DFT results

Q: What does r2SCAN meta-GGA give for a single silicon vacancy near the boundary between SiO2 and (001) Si0.75Ge0.25 epitaxially strained to Si (d_int = 3.5 Å (in Si0.75Ge0.25, from interface #1)) (remark: one site in one model; a nearby site is lower; a lower state of another sort isn't counted; includes a wider rearrangement of the stack; the same calculation in HSE06 missed its lab check)?
A: The transition level above valence band of Si0.75Ge0.25 (0/-1) is 0.24 eV and the transition level above valence band of Si0.75Ge0.25 (-1/-2) is 0.55 eV.